LC-ωPBE-D3(BJ)/SMD//B3LYP-D4 predicts that the aqueous cleavage of the Al-N bond of Al(OH)2(H2O)-NHAl(OH)2(H2O) (a cluster model of AlN) by NH2OH (by its O) (3 further explicit waters, etchant at 1 mol/L, a path on which the metal first binds the new group) (remark: this method missed its lab check; the metal has fewer neighbors than in many solids, so may react far more easily than its film; the metal may hold too few waters; ωB97M-V's barriers on metals are below measured ones; forms with a further bridge, which can be much lower, were left out) has a ΔG‡(25 °C, largest rise from reactants or any earlier minimum) of 61.9 kJ/mol and a log10 of the Eyring rate constant per bond (s⁻¹) at 25 °C and 1 M etchant of 2.0.
r2SCAN-D4/SMD//B3LYP-D4 gives the cleavage of the Ge–Si bond by HF in water for the GeH3-SiH3 cluster model of SiGe (3 further explicit waters, etchant at 1 mol/L, direct path with no adduct) (remark: this method missed its lab check; ωB97M-V's barriers for Ge and SiGe are far above those from measured etch rates) a ΔG‡(25 °C, largest rise from reactants or any earlier minimum) of 166.6 kJ/mol and a log10 of the Eyring rate constant per bond (s⁻¹) at 25 °C and 1 M etchant of -16.4.